First-principles data

crystal; space group; system; functional; one-third of the trace of the high-frequency dielectric tensor; directionally averaged long-wavelength refractive index
double perovskite MgLa2GeO6; -; +1% uniaxial strain along [11-20]; PBEsol; 4.783; 2.187
FrAg3S2; C2/m; -; r2SCAN; 4.304; 2.075